r²SCAN+rVV10 with HSE06 band edges predicts that F-43m ScPtSb(100) on Pm-3m BaZrO3(100) has a VBO (ScPtSb relative to BaZrO3) of 4.25 eV and a CBO (ScPtSb relative to BaZrO3) of 0.35 eV.

r²SCAN+rVV10 with HSE06 band edges predicts that an Ag (001) coating on corundum-type In2O3 (0001) has a barrier height Φ_Bn of 0.01 eV. As measured, Ag on In2O3 has a Schottky barrier for electrons of 0.22 eV (single crystal, melt-grown, cleaved in ultrahigh vacuum).

r²SCAN with HSE06 band edges gives AlGaN2 (000-1) covered by MoP (remark: this method failed its lab check) a barrier height Φ_Bn of -0.90 eV and a barrier height Φ_Bp of 5.09 eV.

r²SCAN with HSE06 band edges gives NiGa on 3C-SiC(110) (remark: this method failed its lab check) a barrier height Φ_Bn of 0.47 eV and a barrier height Φ_Bp of 1.75 eV.